| Formula | Space group | Theory | Bulk modulus [GPa] |
|---|---|---|---|
| YTh5 | P-3m1 | DFT (LDA) | 61 |
| hexagonal KLi5Nb6O12 | P63/mmc, No. 194 | DFT-r2SCAN | 164 |
| Ba4Sc2Hf2O11 | I4/mmm | DFT-r2SCAN | 139 |
| Na2Ba2HgPo2Te | R-3m | r²SCAN+rVV10 | 27 |
| Ni2ZnGe3 | Pn-3m | DFT-r2SCAN | 125 |
| cubic Ru4SiTi3 | Im-3m, No. 229 | DFT-r2SCAN | 246 |
| orthorhombic FeMoP | Pnma, No. 62 | DFT-r2SCAN | 284 |
| orthorhombic GaIrO8V2 | Pnnm, No. 58 | r²SCAN+U | 112 |
| orthorhombic Ge3Sc3Ti2 | Pnma, No. 62 | DFT-r2SCAN | 97 |
| Ta5B6 | Cmmm | DFT-r2SCAN | 306 |
| triclinic Al8C8LaPa | P-1, No. 2 | DFT-r2SCAN | 168 |
| tetragonal Ge3Pr3Sm2 | P4/m, No. 83 | DFT-r2SCAN | 57 |
| KSc4As3Te2 | R-3m | DFT-r2SCAN | 59 |
| triclinic AlFGe3HMg6NaO14 | P-1, No. 2 | DFT-r2SCAN | 70 |
| trigonal C8Lu6Nb3 | P-31m, No. 162 | DFT-r2SCAN | 172 |
| orthorhombic Hf3Lu2 | Cmme, No. 67 | DFT-r2SCAN | 68 |
| La4AsP3 | Pm-3m | r²SCAN+rVV10 | 77 |
| monoclinic Ni14SiTi | C2/m, No. 12 | DFT-r2SCAN | 216 |
| trigonal CrO6Sb2 | P-3, No. 147 | r²SCAN+U | 177 |
| monoclinic Co2Ir7Mn | Pm, No. 6 | DFT-r2SCAN | 298 |
| triclinic Ga2Ge2La8Mg4O23 | P1, No. 1 | r²SCAN+U | 145 |
| tetragonal HfN2 | I4/mcm, No. 140 | DFT-r2SCAN | 295 |
| hexagonal Al9Co2La | P6/mmm, No. 191 | DFT-PBEsol | 98 |
| hexagonal CdP2S2Ta3 | P-62m, No. 189 | DFT-r2SCAN | 100 |
| orthorhombic Be3N4W | Pmn21, No. 31 | r²SCAN+rVV10 | 195 |
| tetragonal Co2Si2Th | I4/mmm, No. 139 | DFT-r2SCAN | 157 |
| rhombohedral AgAsK4Se | R3m, No. 160 | r²SCAN+rVV10 | 19 |
| hexagonal Nb2Sc3Si3 | P63/mcm, No. 193 | DFT-r2SCAN | 128 |
| tetragonal Au2NiPd2 | I4/mmm, No. 139 | r²SCAN+rVV10 | 182 |
| monoclinic MoO7Zr2 | P21/c, No. 14 | DFT-r2SCAN | 61 |
| Cs2Zr10Se15 | P321 | DFT-r2SCAN | 52 |
| NiPd2Si6 | P-3m1 | DFT-r2SCAN | 145 |